DFT results

Within rev-vdW-DF2, the band of the Si-O stretch of OH bonded to Si (mixed with the motion of the slab's own bonds; the higher in wavenumber of 2 such; one mode per cell) at the reacting site after the step O-Ru(C5H5)* + H2O → O-Ru(OH)* + CpH (earlier: RuCp2 binds at O-H and loses Cp as CpH) on α-cristobalite SiO2(101) with 4.9 single silanols per nm² (1.6 nm² cell) (remark: such values missed their lab check in r2SCAN+rVV10; the product may have lower forms) is found to have a harm. freq. of 999 cm⁻¹.